1. As1 Co2 O1 Sr1 (space group Cmcm): a learned potential, on a structure that the potential relaxed and DFT didn't mean atomic volume of the structure optimised with a machine-learned potential and not with DFT 14.48 A^3/atom, MLFF formation energy E_form of the MLFF-optimised structure without DFT re-optimisation -1.163 eV per atom, MLIP energy above competing phases (MLIP-relaxed structure, no DFT relaxation) 204 meV per atom
2. tungsten carbide (WC) (space group P6₃/mmc): r2SCAN ρ 15.50 g/cm3, cohesive energy 7.73 eV per atom, total density of states (TDOS) at E_F 0.308 per eV per atom [expt.: WC (P-6m2): density 15.6 g/cm³ (ceramic, hot-pressed), cohesive energy 376 kcal/mol]
3. Ni1 O6 Ti1 W1 (space group P312): r2SCAN+U magnetization M 0.0 μB per atom
4. Na5Co2F12 (space group P1), gap: own, wavelength: 589, thickness: 500: r2SCAN+U with independent particles and r2SCAN+U's gap high-frequency dielectric constant ε_∞ in the independent-particle approximation 2.54